{"compound": "fluorinated α-Al2O3(0001), with 15.3 bridging F per nm²", "system": "surface Al atom (bonded to 3 F and 3 O; 0.8 Å below the surface's top heavy atom; one of 14 alike)", "method": "r2SCAN+rVV10", "bond length Al-F [Å]": 1.76, "bond length Al-O [Å]": 1.92}
{"compound": "AlN(0001) slab with three F adatoms per four first-layer Al atoms", "system": "surface Al atom (bonded to F and 3 N; 1.8 Å below the surface's top heavy atom; one of 6 alike)", "method": "r2SCAN+rVV10", "remark": "the slab has an unscreened polarization field", "bond length Al-F [Å]": 1.84, "shortest bond length Al-N [Å]": 1.85, "longest bond length Al-N [Å]": 1.91}